Calculated properties

compound	case	method	remark	Si 2p3/2 binding energy (referenced to the vacuum level of the adsorbate-free surface, calibrated to one measured line) [eV]	XPS chemical shift of Si 2p3/2 from the substrate component [eV]	Si 2p3/2 core-level shift excluding final-state screening, relative to the same line of the substrate [eV]	final-state component of the Si 2p3/2 CLS (referenced to the substrate line) [eV]
unpassivated Si(111) surface in the 2×2 adatom–rest-atom structure	surface Si atom (bonded to 3 Si; 1.1 Å below the adsorbate-free surface's top heavy atom) beside intact adsorbed acetic acid, adsorbed at an areal density of 0.65/nm²	r²SCAN ΔSCF on r²SCAN+rVV10 geometries	the real surface's full reconstruction is left out; at best metastable, as a reacted form is lower; a bond of the surface opens	103.24	-0.83	-0.39	-0.44